zirconium digermanide (space group #139) by DFT-PBEsol => density of states N(E) averaged over approximately EF ± 0.2 eV 0.989 states/eV per atom, mean Fermi speed 3.897 10⁵ m/s, energy relative to the P6222 phase 192.1 meV/atom
Rh2Pd3 (space group #166) by mBEEF => density of states N(E) averaged over approximately EF ± 0.2 eV 1.571 states/eV per atom
RbSmO2 (space group #166), -0.75% [0001] uniaxial strain by DFT-PBEsol => density of states N(E) averaged over approximately EF ± 0.2 eV 1.600 states/eV per atom, mean Fermi speed 0.527 10⁵ m/s, spin polarization around the Fermi energy 100 %, highest spin moment of any atom 5.033 μ_B, energy relative to the unstrained structure 0.435 meV/atom, tension-positive uniaxial stress -0.864 GPa
Ti2ZrSe5Te (space group #156), biaxially strained by -1.5% in the (0001) plane by DFT-HSE06 => density of states N(E) averaged over approximately EF ± 0.2 eV 0.142 states/eV per atom
VCrMnGe (space group #216) by DFT-r2SCAN (remark: doubtful) => density of states N(E) averaged over approximately EF ± 0.2 eV 0.521 states/eV per atom, mean Fermi speed 2.569 10⁵ m/s, spin polarization around the Fermi energy -99.71 %, highest spin moment of any atom 1.847 μ_B
AgSn4 (space group #68) by DFT (LDA) (remark: doubtful) => density of states N(E) averaged over approximately EF ± 0.2 eV 0.473 states/eV per atom
SrCa3Ni4 (space group #156) by r²SCAN+rVV10 => density of states N(E) averaged over approximately EF ± 0.2 eV 0.647 states/eV per atom, spin polarization around the Fermi energy 17.65 %, highest spin moment of any atom 0.185 μ_B
CaLaAlSn (space group Amm2), on the lattice of CaLaGaSn by r²SCAN+SOC => density of states N(E) averaged over approximately EF ± 0.2 eV 0.487 states/eV per atom, mean Fermi speed 3.269 10⁵ m/s
Mg3Pt2Sn4 (space group C2/m) by BEEF-vdW => density of states N(E) averaged over approximately EF ± 0.2 eV 0.440 states/eV per atom
bcc columbium, biaxially strained by +0.8% in the (110) plane by DFT-HSE06 => density of states N(E) averaged over approximately EF ± 0.2 eV 1.253 states/eV per atom, mean Fermi speed 6.666 10⁵ m/s, energy relative to the unstrained structure 0.093 meV/atom, mean in-plane stress σ∥ (positive = tensile) 0.426 GPa
YNi2B2 (space group #70), -1% [001] uniaxial strain by DFT-PBEsol => density of states N(E) averaged over approximately EF ± 0.2 eV 0.518 states/eV per atom, energy relative to the unstrained structure 0.338 meV/atom, tension-positive uniaxial stress -1.116 GPa
Pb2SiGe2 (space group #8), uniaxial ε_[100] = +2%, ε⊥ = 0 by DFT-PBEsol (remark: doubtful: the k-mesh, or the interpolation on it, may be too coarse) => density of states N(E) averaged over approximately EF ± 0.2 eV 0.180 states/eV per atom
RbRuS2 (space group C2/c) by DFT-r2SCAN (remark: doubtful: the average over energy may be far from the value at the Fermi level itself, and can even change the other way) => density of states N(E) averaged over approximately EF ± 0.2 eV 0.780 states/eV per atom
CaNbB4 (space group P6/mmm) by HSE03 => density of states N(E) averaged over approximately EF ± 0.2 eV 0.289 states/eV per atom
CsHg (space group #2) by optB88-vdW => density of states N(E) averaged over approximately EF ± 0.2 eV 0.745 states/eV per atom
Mn4VFeGe2N2 (space group #97) by DFT-PBEsol (remark: doubtful) => density of states N(E) averaged over approximately EF ± 0.2 eV 0.889 states/eV per atom, spin polarization around the Fermi energy -26.98 %, highest spin moment of any atom 1.188 μ_B
Mn2BiSb3 (space group #42), in the unit cell of Ti2BiSb3 by DFT-PBEsol => density of states N(E) averaged over approximately EF ± 0.2 eV 0.573 states/eV per atom, spin polarization around the Fermi energy -1.42 %, highest spin moment of any atom 3.113 μ_B
Pd2Zn3 (space group #164), +3% equibiaxial strain in (0001), other strain components zero by DFT (LDA) => density of states N(E) averaged over approximately EF ± 0.2 eV 0.370 states/eV per atom, energy relative to the unstrained structure 24.21 meV/atom, mean in-plane stress σ∥ (positive = tensile) 8.037 GPa
Ba2PtFeZn6 (space group Fm-3m), at 2 GPa by DFT-PBEsol => density of states N(E) averaged over approximately EF ± 0.2 eV 0.511 states/eV per atom
Rh3MnAs4 (space group #6) by MS-PBEl => density of states N(E) averaged over approximately EF ± 0.2 eV 0.451 states/eV per atom, spin polarization around the Fermi energy -10.03 %, highest spin moment of any atom 2.453 μ_B
Hf2VMoN2 (space group Amm2) by DFT-HSE06 => density of states N(E) averaged over approximately EF ± 0.2 eV 0.436 states/eV per atom
In3Te4 (space group #166), +1.6% [1-100] uniaxial strain by DFT (LDA) => density of states N(E) averaged over approximately EF ± 0.2 eV 0.216 states/eV per atom
SmNiRuGe2 (space group #119) by PBEsol+U+SOC => density of states N(E) averaged over approximately EF ± 0.2 eV 0.888 states/eV per atom, highest spin moment of any atom 5.257 μ_B, maximum absolute m_orb over all atomic sites 1.901 μ_B
BaPd3Ni2 (space group P6/mmm) by DFT-r2SCAN => density of states N(E) averaged over approximately EF ± 0.2 eV 1.139 states/eV per atom, Hill shear modulus 44.49 GPa, polycrystalline Young's modulus (Hill) 118.3 GPa, c11 154.2 GPa, c12 82.14 GPa, c13 95.23 GPa
InTe2 (space group #164), +1% equibiaxial strain in (10-10), other strain components zero by DFT-HSE06 => density of states N(E) averaged over approximately EF ± 0.2 eV 0.519 states/eV per atom, mean Fermi speed 7.950 10⁵ m/s
SrAg4 (space group #139), biaxially strained by +1.6% in the (100) plane by PBEsol+SOC => density of states N(E) averaged over approximately EF ± 0.2 eV 0.376 states/eV per atom
Hf4NiGaN2 (space group #187), in the unit cell of Hf4ZnGaN2 by DFT-r2SCAN => density of states N(E) averaged over approximately EF ± 0.2 eV 0.579 states/eV per atom
WCu7 (space group #225), in the unit cell of WCo7 by DFT-r2SCAN => density of states N(E) averaged over approximately EF ± 0.2 eV 0.646 states/eV per atom, spin polarization around the Fermi energy -35.91 %, highest spin moment of any atom 0.826 μ_B
FeRh2In3 (space group #123) by DFT-PBEsol (remark: not the ground state) => density of states N(E) averaged over approximately EF ± 0.2 eV 0.797 states/eV per atom, spin polarization around the Fermi energy -48.15 %, Hill shear modulus 49.81 GPa, polycrystalline Young's modulus (Hill) 133.5 GPa, c11 184.8 GPa, c12 135.1 GPa
AuAg2Te2 (space group #12) by WC => density of states N(E) averaged over approximately EF ± 0.2 eV 0.292 states/eV per atom
PtS (space group P63mc) by M06-SX => density of states N(E) averaged over approximately EF ± 0.2 eV 0.550 states/eV per atom, mean Fermi speed 7.034 10⁵ m/s
Mo2Ir3Co3 (space group #6), +1.5% [100] uniaxial strain by DFT-r2SCAN => density of states N(E) averaged over approximately EF ± 0.2 eV 0.465 states/eV per atom, spin polarization around the Fermi energy 15.60 %, highest spin moment of any atom 1.451 μ_B, energy relative to the unstrained structure 3.206 meV/atom, tension-positive uniaxial stress 5.303 GPa